First-principles data

Crystal  Space group  System  Theory  Remark  Result
amorphous indium gallium zinc oxide with an atomic ratio of In:Ga:Zn = 1:3:2  -  In atom (neighbours O at 2.04, 2.13, 2.15 and 2.52 Å; nearest metal Ga at 2.92 Å; 2.04 Å from the defect) with the most spin in its sphere at an O vacancy (charge +1; the missing O was bonded to 2 In, 1 Ga and 1 Zn; nearest metals In at 2.0 Å, In at 2.0 Å, Ga at 2.2 Å, Zn at 2.5 Å and Zn at 3.6 Å)  r2SCAN  a learned potential made the glass; this form is never the stable one in HSE06  s-projected atomic spin population (PAW sphere) 0.124 electrons; p-electron spin moment of the atom within its PAW sphere 0.072 electrons; d contribution to the atomic spin moment inside the PAW sphere 0.004 electrons
tBuOH adsorbed on Ru(0001), with a quarter layer of O in hcp hollows (2×2)  -  0.99 intact molecules per nm²  r2SCAN+rVV10  -  E_def,surf 0.06 eV; adsorbate preparation energy 0.06 eV; interaction energy of the strained adsorbate and surface in the distortion/interaction analysis -1.43 eV; nonlocal correlation contribution to the adsorption energy (dispersion) -0.47 eV
a-HfO₂ (6.7 OH/nm²)  -  reaction [C5HF6O2]* + HfCp(NMe2)3 → NMe2* + [C5HF6O2]Hf(C5H5)(NMe2)2* (HfCp(NMe2)3 = (cyclopentadienyl)tris(dimethylamido)hafnium) at a full inhibitor layer of hexafluoroacetylacetone (enol) (bound by Hhfac + OH* → C5HO2F6* + H2O; 2.5 per nm²), less one molecule per cell,, 10 Pa gas pressure, 1.19 nm² cell  transition-state theory on optB88-vdW//r2SCAN+rVV10  not checked against measurements; from a constrained structure, not a true saddle; one patch of a glass that a learned potential made; the product can fall back, so it assumes a further step that takes 1 s; the reference layer relaxed to a lower form; with estimated vibrations  log₁₀ of the net reaction rate per surface site (s⁻¹) at 150 °C, side reactions ignored -17.1; log₁₀ of the net reaction rate per surface site (s⁻¹) at 250 °C, side reactions ignored -16.5; log₁₀ of the net reaction rate per surface site (s⁻¹) at 350 °C, side reactions ignored -17.1
(0001) surface of β-Si₃N₄ with NH₂ and NH coverages of 6.0 and 6.0 nm⁻²  -  N atom (in C2H11AlHfN3; bonded to H, Al and Hf; donating an H bond to N) of the adsorbed product of the step Hf-N-H* + AlMe3 → Hf-N-AlMe2* + CH4 (earlier: HfCl4 binds at N-H and loses Cl as HCl, then NH3 replaces the grafted group's Cl with NH2, releasing HCl (three times)), coverage 0.67 × 10¹⁴ cm⁻²  HSE06 ΔSCF on r2SCAN+rVV10 geometries  not checked against measurements; the product may have lower forms  ΔEB(N 1s) relative to N bound to 3 H in NH₃(g) -6.16 eV
niobium trialuminide (Al₃Nb)  I4/mmm  chlorine-for-aluminum substitution, Al 4d site, D0_22 structure  r2SCAN + defect scattering theory  not checked against measurements; only the initial slope, as a whole at.% may add far less; may not be converged with the cell's size  direction-averaged residual resistivity per atomic percent in the dilute limit 177 μΩ cm per at.%; residual resistivity increase per at.% of defects along [100], dilute limit 121 μΩ cm per at.%; residual resistivity increase per at.% of defects along [001], dilute limit 288 μΩ cm per at.%
RuAl  Pm-3m  Al on Ru's site paired with interstitial Ru, lowest such form found  RPBE + dilute-defect thermodynamics  not checked against measurements; uses lower magnetic states in which it wasn't relaxed  apparent defect formation energy at 300 °C, stoichiometric composition 5.05 eV; apparent defect formation energy at 300 °C, 0.2 at.% excess Al 4.52 eV; apparent defect formation energy at 300 °C, 0.2 at.% excess Ru 5.58 eV
gas-phase reaction [AlCl2(SH)]2 → 2 AlCl2(SH)  -  -  ωB97M(2)//PBE0-D3(BJ)  not checked against measurements  ΔH_298K of dissociation 165.8 kJ/mol
a-SiO₂ (4.1 OH/nm²)  -  reaction O-[C3H9Si]* + MoCp2H2 → O-MoH(C5H5)2* + [C3H9Si]H (MoCp2H2 = bis(cyclopentadienyl)dihydridomolybdenum) at a full inhibitor layer of (dimethylamino)trimethylsilane (bound by SiMe3(NMe2) + H* → SiC3H9* + C2H7N; 2.8 per nm²), 10 Pa gas pressure, 1.45 nm² cell  transition-state theory on ωB97M-V//r2SCAN+rVV10  not checked against measurements; a spectator ligand has slipped on or left its metal; one patch of a glass that a learned potential made; the slab has a lower form; with estimated vibrations  activation energy for reaction out of the adsorbed state from the Arrhenius equation at 250 °C 3.66 eV; common logarithm of the forward reaction rate coefficient (per second, from the adsorbed state) at 250 °C -22.5; log10 kr (reverse reaction, kr in s⁻¹) at 250 °C -5.3; lg of the reactive collision probability at the surface at 250 °C -33.7
amorphous In-Ga-Zn oxide (In:Ga:Zn = 1:3:6)  -  In atom (neighbours O at 2.03, 2.05, 2.09 and 2.17 Å; nearest metal Zn at 3.01 Å; 3.83 Å from the defect) at an O vacancy (charge +1; the missing O was bonded to 1 In, 1 Ga and 1 Zn; nearest metals In at 2.1 Å, Ga at 2.2 Å, Zn at 2.4 Å, Zn at 3.2 Å and Ga at 3.2 Å)  HSE06 on r2SCAN geometries  a learned potential made the glass; it may ionize in a larger cell; this form is never the stable one in HSE06  s-projected atomic spin population (PAW sphere) 0.006 electrons; p-electron spin moment of the atom within its PAW sphere 0.002 electrons; d contribution to the atomic spin moment inside the PAW sphere 0.000 electrons
amorphous InGaZnO₄ with a low mass density of 4.75 g cm⁻³  -  In atom (neighbours O at 2.05, 2.07, 2.09 and 2.10 Å; nearest metal Ga at 3.17 Å; 4.37 Å from the defect) at an O vacancy (charge +1; the missing O was bonded to 1 In and 2 Ga; nearest metals In at 1.7 Å, Ga at 1.8 Å, Ga at 2.3 Å, Ga at 3.2 Å and Ga at 3.6 Å)  r2SCAN  a learned potential made the glass; this form is never the stable one in HSE06  s-projected atomic spin population (PAW sphere) 0.002 electrons; p-electron spin moment of the atom within its PAW sphere 0.001 electrons; d contribution to the atomic spin moment inside the PAW sphere 0.000 electrons
bare W(110) slab  -  bis(ethylbenzene)molybdenum adsorbed on a full inhibitor layer of trimethoxy(propyl)silane (bound by Si(nPr)(OMe)3 → SiC5H13O2* + CH2O* + ½ H2; 2.0 per nm²), less one molecule per cell,, 1.48 nm² supercell  r2SCAN+rVV10  the reference layer relaxed to a lower form  shortest distance from the molecule's C to the surface's W 2.19 Å; shortest distance from the molecule's Mo to the surface's W 2.79 Å; precursor Mo height relative to the top of the undisturbed layer (highest heavy atom) -2.7 Å; adsorbate net charge from Bader analysis -1.57 e
an isolated pair of neutral Sc and Ir atoms  -  lowest electronic state found, head-on collision, by centre-of-mass energy  scalar-relativistic CCSD(T)  not checked against measurements  distance of closest approach at 300 eV 0.847 Å
intact In–O bond near the amorphous HfO₂/amorphous In₃GaZn₂O₈ interface  -  2.3 Å into the amorphous In3GaZn2O8 from interface 1, total charge 0, reaction: among the atoms of In-O + HF, a step that breaks O-H and forms O-H  HSE06 + transition-state theory with a kT/h prefactor  one path at one site in one model; a more direct path may be much lower; not checked against measurements  log10(kf/s⁻¹) with zero-point energy correction at 125 °C -5.3; log10(kf/s⁻¹) with zero-point energy correction at 400 °C 2.3; log10 k_−1 (k_−1 in s⁻¹, reverse step, ZPE-corrected) at 125 °C 0.1; log10 k_−1 (k_−1 in s⁻¹, reverse step, ZPE-corrected) at 400 °C 5.6
gaseous NI  -  -  PBE0-D3(BJ)  -  coordination bond length N-I, central atom to ligand 1.953 Å; IAO partial charge of the central N atom -0.39 e; net Bader charge on the N center -0.42 e
sp²-bonded a-BN  -  one Ne atom, energetically preferred site in one glass model, centered 3.01 Å from the nearest atom of the unperturbed network, closest approach Ne–B at 3.07 Å, guest at rest  r2SCAN+rVV10  the glass is a bond-switching model; bonds of the glass change; counted from a lower form of the glass  highest harmonic normal-mode frequency of the gas species with the glass network fixed 90 cm^-1; 2nd highest harmonic frequency from the guest-only partial Hessian 60 cm^-1; harmonic wavenumber ν̃ of the 3rd highest guest mode in a rigid glass matrix 40 cm^-1
gaseous AuH  -  name: gold monohydride  ωB97X-D3(BJ)  -  internuclear separation R(Au–H) 1.546 Å